{"formula": "InIr5Mg2Si2", "sg": "P4/mbm", "xc": "r2SCAN meta-GGA", "electric field gradient V_zz at Mg [×10²¹ V/m²]": 0.68, "magnesium electric field gradient (EFG) asymmetry parameter": 0.87, "abs(C_Q) for Mg [MHz]": 3.27, "highest nuclear quadrupole resonance frequency of magnesium [MHz]": 0.884, "electric field gradient V_zz at In [×10²¹ V/m²]": 2.39, "indium electric field gradient (EFG) asymmetry parameter": 0.00}
{"formula": "perite BiPbO2Cl", "xc": "r2SCAN meta-GGA", "electric field gradient V_zz at Pb [×10²¹ V/m²]": -11.2, "lead electric field gradient (EFG) asymmetry parameter": 0.34, "electric field gradient V_zz at Bi [×10²¹ V/m²]": -35.3, "bismuth electric field gradient (EFG) asymmetry parameter": 0.22, "abs(C_Q) for Bi [MHz]": 360, "highest nuclear quadrupole resonance frequency of bismuth [MHz]": 59.8}
{"formula": "Y8P3Se4S", "sg": "R-3m", "xc": "r2SCAN meta-GGA", "electric field gradient V_zz at P [×10²¹ V/m²]": -0.38, "phosphorus electric field gradient (EFG) asymmetry parameter": 0.28, "electric field gradient V_zz at S [×10²¹ V/m²]": 0.45, "sulfur electric field gradient (EFG) asymmetry parameter": 0.00, "abs(C_Q) for S [MHz]": 0.758, "highest nuclear quadrupole resonance frequency of sulfur [MHz]": 0.379}
{"formula": "Ba4SnTe5", "sg": "I4/mmm", "xc": "r2SCAN+rVV10", "electric field gradient V_zz at Sn [×10²¹ V/m²]": -3.54, "tin electric field gradient (EFG) asymmetry parameter": 0.00}
{"formula": "HgAg2GeTe4", "sg": "I-4", "xc": "r2SCAN+rVV10", "electric field gradient V_zz at Ge [×10²¹ V/m²]": 0.30, "germanium electric field gradient (EFG) asymmetry parameter": 0.00, "abs(C_Q) for Ge [MHz]": 1.43, "highest nuclear quadrupole resonance frequency of germanium [MHz]": 0.238, "electric field gradient V_zz at Te [×10²¹ V/m²]": 44.6, "tellurium electric field gradient (EFG) asymmetry parameter": 0.49}
{"formula": "KCuH2Se2O6Cl", "sg": "P2/c", "xc": "r2SCAN+U", "electric field gradient V_zz at Se [×10²¹ V/m²]": -38.5, "selenium electric field gradient (EFG) asymmetry parameter": 0.28, "electric field gradient V_zz at Cl [×10²¹ V/m²]": 4.56, "chlorine electric field gradient (EFG) asymmetry parameter": 0.54, "abs(C_Q) for Cl [MHz]": 9.00, "highest nuclear quadrupole resonance frequency of chlorine [MHz]": 4.72}
{"formula": "C18H16N2S3", "sg": "C2/c", "xc": "r2SCAN+rVV10", "electric field gradient V_zz at N [×10²¹ V/m²]": -7.79, "nitrogen electric field gradient (EFG) asymmetry parameter": 0.01, "abs(C_Q) for N [MHz]": 3.85, "highest nuclear quadrupole resonance frequency of nitrogen [MHz]": 2.90}
{"formula": "KGeIO6", "sg": "P312", "xc": "r2SCAN meta-GGA", "electric field gradient V_zz at K [×10²¹ V/m²]": -2.69, "potassium electric field gradient (EFG) asymmetry parameter": 0.00, "abs(C_Q) for K [MHz]": 3.92, "highest nuclear quadrupole resonance frequency of potassium [MHz]": 1.96, "electric field gradient V_zz at Ge [×10²¹ V/m²]": 1.54, "germanium electric field gradient (EFG) asymmetry parameter": 0.00}
{"formula": "NaCoS2O8", "sg": "C2/m", "xc": "r2SCAN+U", "electric field gradient V_zz at Na [×10²¹ V/m²]": -1.00, "sodium electric field gradient (EFG) asymmetry parameter": 0.58, "abs(C_Q) for Na [MHz]": 2.52, "highest nuclear quadrupole resonance frequency of sodium [MHz]": 1.33, "electric field gradient V_zz at Co [×10²¹ V/m²]": -19.3, "cobalt electric field gradient (EFG) asymmetry parameter": 0.15}
{"formula": "AgSrSi", "sg": "I-4m2", "xc": "r2SCAN meta-GGA", "electric field gradient V_zz at Ag [×10²¹ V/m²]": 14.1, "silver electric field gradient (EFG) asymmetry parameter": 0.21, "electric field gradient V_zz at Si [×10²¹ V/m²]": 0.22, "silicon electric field gradient (EFG) asymmetry parameter": 0.21}
{"formula": "Mo2CuBiO8", "sg": "P1", "xc": "r2SCAN meta-GGA", "electric field gradient V_zz at Bi [×10²¹ V/m²]": 26.0, "bismuth electric field gradient (EFG) asymmetry parameter": 0.57, "abs(C_Q) for Bi [MHz]": 265, "highest nuclear quadrupole resonance frequency of bismuth [MHz]": 43.0, "electric field gradient V_zz at Cu [×10²¹ V/m²]": -6.67, "copper electric field gradient (EFG) asymmetry parameter": 0.42}
{"formula": "ZrRbS2F", "sg": "P21/m", "xc": "r2SCAN+rVV10", "electric field gradient V_zz at Rb [×10²¹ V/m²]": -2.82, "rubidium electric field gradient (EFG) asymmetry parameter": 0.24, "abs(C_Q) for Rb [MHz]": 9.10, "highest nuclear quadrupole resonance frequency of rubidium [MHz]": 4.59, "electric field gradient V_zz at Zr [×10²¹ V/m²]": -5.08, "zirconium electric field gradient (EFG) asymmetry parameter": 0.24}
{"formula": "SnTe2", "sg": "P63mc", "xc": "r2SCAN+rVV10", "electric field gradient V_zz at Sn [×10²¹ V/m²]": 0.87, "tin electric field gradient (EFG) asymmetry parameter": 0.00}
{"formula": "TiAl2Ca3O8", "sg": "P21", "xc": "r2SCAN meta-GGA", "electric field gradient V_zz at Ti [×10²¹ V/m²]": 3.41, "titanium electric field gradient (EFG) asymmetry parameter": 0.41, "abs(C_Q) for Ti [MHz]": 20.3, "highest nuclear quadrupole resonance frequency of titanium [MHz]": 4.29}
{"formula": "SrAl2C2", "sg": "P-3m1", "xc": "r2SCAN meta-GGA", "electric field gradient V_zz at Sr [×10²¹ V/m²]": -9.64, "strontium electric field gradient (EFG) asymmetry parameter": 0.00, "abs(C_Q) for Sr [MHz]": 71.1, "highest nuclear quadrupole resonance frequency of strontium [MHz]": 11.8, "electric field gradient V_zz at Al [×10²¹ V/m²]": 0.85, "aluminum electric field gradient (EFG) asymmetry parameter": 0.00}
{"formula": "FeV3Zr2", "sg": "P63/mmc", "xc": "r2SCAN meta-GGA", "electric field gradient V_zz at Zr [×10²¹ V/m²]": 3.88, "zirconium electric field gradient (EFG) asymmetry parameter": 0.02, "abs(C_Q) for Zr [MHz]": 16.5, "highest nuclear quadrupole resonance frequency of zirconium [MHz]": 4.95, "electric field gradient V_zz at V [×10²¹ V/m²]": -1.64, "vanadium electric field gradient (EFG) asymmetry parameter": 0.21}
{"formula": "ZnAg2F8", "sg": "P4/mcc", "xc": "r2SCAN meta-GGA", "electric field gradient V_zz at Zn [×10²¹ V/m²]": 0.89, "zinc electric field gradient (EFG) asymmetry parameter": 0.00, "abs(C_Q) for Zn [MHz]": 2.63, "highest nuclear quadrupole resonance frequency of zinc [MHz]": 0.788, "electric field gradient V_zz at Ag [×10²¹ V/m²]": -21.8, "silver electric field gradient (EFG) asymmetry parameter": 0.13}
{"formula": "CaMg2Au2Al2", "sg": "R-3m", "xc": "r2SCAN meta-GGA", "electric field gradient V_zz at Ca [×10²¹ V/m²]": -0.39, "calcium electric field gradient (EFG) asymmetry parameter": 0.00, "abs(C_Q) for Ca [MHz]": 0.384, "highest nuclear quadrupole resonance frequency of calcium [MHz]": 0.082, "electric field gradient V_zz at Mg [×10²¹ V/m²]": 0.06, "magnesium electric field gradient (EFG) asymmetry parameter": 0.00}
{"formula": "Tl2TeO2F4", "sg": "C2/m", "xc": "r2SCAN+rVV10", "electric field gradient V_zz at Tl [×10²¹ V/m²]": -5.14, "thallium electric field gradient (EFG) asymmetry parameter": 0.90, "electric field gradient V_zz at Te [×10²¹ V/m²]": -47.2, "tellurium electric field gradient (EFG) asymmetry parameter": 0.02, "electric field gradient V_zz at O [×10²¹ V/m²]": 16.9, "oxygen electric field gradient (EFG) asymmetry parameter": 0.03}
{"formula": "Zr2Sc", "sg": "Cmcm", "xc": "r2SCAN meta-GGA", "electric field gradient V_zz at Sc [×10²¹ V/m²]": -1.48, "scandium electric field gradient (EFG) asymmetry parameter": 0.97, "abs(C_Q) for Sc [MHz]": 7.85, "highest nuclear quadrupole resonance frequency of scandium [MHz]": 1.51}
{"formula": "AsSAt", "sg": "P21/c", "xc": "r2SCAN+rVV10", "electric field gradient V_zz at As [×10²¹ V/m²]": -14.5, "arsenic electric field gradient (EFG) asymmetry parameter": 0.07, "abs(C_Q) for As [MHz]": 109, "highest nuclear quadrupole resonance frequency of arsenic [MHz]": 54.5, "electric field gradient V_zz at S [×10²¹ V/m²]": -16.5, "sulfur electric field gradient (EFG) asymmetry parameter": 0.67}
{"formula": "AlAg2Ca5", "sg": "I4/mcm", "xc": "r2SCAN meta-GGA", "electric field gradient V_zz at Ag [×10²¹ V/m²]": -5.80, "silver electric field gradient (EFG) asymmetry parameter": 0.20, "electric field gradient V_zz at Al [×10²¹ V/m²]": 0.48, "aluminum electric field gradient (EFG) asymmetry parameter": 0.00, "abs(C_Q) for Al [MHz]": 1.72, "highest nuclear quadrupole resonance frequency of aluminum [MHz]": 0.515}
{"formula": "K2ZnS2", "sg": "Ibam", "xc": "r2SCAN+rVV10", "electric field gradient V_zz at K [×10²¹ V/m²]": -1.36, "potassium electric field gradient (EFG) asymmetry parameter": 0.61, "abs(C_Q) for K [MHz]": 1.98, "highest nuclear quadrupole resonance frequency of potassium [MHz]": 1.05, "electric field gradient V_zz at Zn [×10²¹ V/m²]": -1.18, "zinc electric field gradient (EFG) asymmetry parameter": 0.34}
{"formula": "Ba2LuOsO6", "sg": "Fm-3m", "xc": "r2SCAN meta-GGA", "electric field gradient V_zz at Ba [×10²¹ V/m²]": 0.14, "barium electric field gradient (EFG) asymmetry parameter": 0.00, "abs(C_Q) for Ba [MHz]": 0.801, "highest nuclear quadrupole resonance frequency of barium [MHz]": 0.400, "electric field gradient V_zz at Lu [×10²¹ V/m²]": -0.59, "lutetium electric field gradient (EFG) asymmetry parameter": 0.00}